Simulation summary

Zn2TiO4 (P4322) / r2SCAN / Fröhlich coupling α of the electrons: 3.07 / binding of the electrons' large polaron: 236.9 meV / mass of the electrons' large polaron: 3.662 mₑ / Fröhlich coupling α of the holes: 3.52 / binding of the holes' large polaron: 272.8 meV / mass of the holes' large polaron: 6.529 mₑ